crystal  symmetry  system  method  remark  result
SnGe  P-3m1  +1.6% biaxial strain in the (0001) plane  r2SCAN  -  mean density of states in a window of roughly ±0.2 eV centred on E_F 0.168 states/eV per atom; mean Fermi speed 4.182 10⁵ m/s; total energy per atom referenced to zero strain 4.301 meV atom⁻¹; mean in-plane stress σ_∥ (positive = tensile) 1.577 GPa
MnAg2  P4/nmm  on the lattice of TiAg2  OFR2  -  mean density of states in a window of roughly ±0.2 eV centred on E_F 0.414 states/eV per atom; spin polarisation near the Fermi level -19.31 %; maximum site-projected spin moment 3.596 μB
Hf2Rh3Y  P4/mmm  -  r2SCAN+SOC  -  mean density of states in a window of roughly ±0.2 eV centred on E_F 0.733 states/eV per atom
Ga2Si2Sr  P-3m1  -  PBEsol  -  mean density of states in a window of roughly ±0.2 eV centred on E_F 0.204 states/eV per atom; c-axis unscreened plasma energy 2.488 eV; ⟨ρλ⟩ (orientational average) 34.50 10⁻¹⁶ Ω m²; resistivity–mean free path product in the basal plane 30.23 10⁻¹⁶ Ω m²; c-axis resistivity scaling figure of merit (ρ_0λ) 48.07 10⁻¹⁶ Ω m²
CuGe2LaNi  I-4m2  on the lattice of LaCuAuGe2  MVS  -  mean density of states in a window of roughly ±0.2 eV centred on E_F 0.501 states/eV per atom
SnGe6C  P3m1  +0.75% uniaxial strain along [0001]  HSE06  -  mean density of states in a window of roughly ±0.2 eV centred on E_F 0.116 states/eV per atom
B4CaZr  P6/mmm  -  revTPSS  -  mean density of states in a window of roughly ±0.2 eV centred on E_F 0.278 states/eV per atom
Ge2Ni6Si  P-62m  -  LDA  -  mean density of states in a window of roughly ±0.2 eV centred on E_F 0.317 states/eV per atom
dicobalt silicide (Co2Si)  Fm-3m  +1% biaxial strain in the (001) plane  WC  -  mean density of states in a window of roughly ±0.2 eV centred on E_F 1.501 states/eV per atom; mean Fermi speed 2.905 10⁵ m/s; spin polarisation near the Fermi level -28.81 %; maximum site-projected spin moment 0.201 μB
GeTiZr  P4/nmm  on the lattice of TiVGe  PBEsol  doubtful: the average over energy may be far from the value at the Fermi level itself, and can even change the other way  mean density of states in a window of roughly ±0.2 eV centred on E_F 0.542 states/eV per atom
La2NiSi3  Pmm2  on the lattice of Sr2NiSi3  MS-PBEl  -  mean density of states in a window of roughly ±0.2 eV centred on E_F 0.620 states/eV per atom
AuInS4  C2/m  -  PBEsol  -  mean density of states in a window of roughly ±0.2 eV centred on E_F 0.294 states/eV per atom